WSe2, sheet, +2.4% biaxial strain in its plane; PBE; mean distance to the nearest neighbour: 2.571 Å; height between the outermost atoms: 3.730 Å; shortest distance from W to its first shell of neighbours: 2.536 Å; longest distance from W to its first shell of neighbours: 2.853 Å
SnSb2Te4 in R-3m, ε = -3.6% along [11-20], all other strain components zero; rev-vdW-DF2; mean distance to the nearest neighbour: 3.044 Å; shortest distance from Te to its first shell of neighbours: 2.992 Å; longest distance from Te to its first shell of neighbours: 3.187 Å
PbCaSb4O12 in P-31m, ε = +2% along [1-100], all other strain components zero; PBEsol; mean distance to the nearest neighbour: 2.056 Å; shortest distance from Ca to its first shell of neighbours: 2.402 Å; longest distance from Ca to its first shell of neighbours: 2.431 Å
PdCdP4 in Pc, lattice fixed to that of PdZnP4; PBEsol; mean distance to the nearest neighbour: 2.240 Å; mean distance from the Cd site to its 5 nearest neighbours: 2.594 Å